Calculated properties

According to r2SCAN with semicore states, an In atom (bonded to 4 O at 2.06 to 2.13 Å) in a-InGaZnO$_{4}$ obtained at a quenching rate of 3 K ps⁻¹ (no defects, quench #1) (remark: such values missed their lab check, which had only other elements; a learned potential made the glass; the sign means little, as η is near 1) has a quadrupole coupling C_Q of ¹¹⁵In of -214 MHz.